Simulation summary

Cd-doped Pbcn Hf$_{0.5}$Zr$_{0.5}$O$_{2}$ (3.12 cat.% Cd) with compensating O vacancies on 1.56% of O sites, zero pressure, one Zr$_{16}$Hf$_{15}$CdO$_{63}$ SQS / r2SCAN+rVV10 / mean Bader charge of Cd: 1.33 e / mean Bader charge of Hf: 2.73 e / mean Bader charge of Zr: 2.70 e / mean Bader charge of O: -1.36 e